With LDA, we obtain for Co substituting for Cu (next to 1 Au, 1 Cu and 6 Sn) in AuCuSn2 (R-3) (1 in 6) a DOS near EF (about ±0.4 eV) of 0.396 states/eV per atom. Calculations on rhombohedral Zr₂GaC (11-20) (R-3m) (9.9 Å thick film) with r2SCAN yield an E_surf of 2.26 J m-2.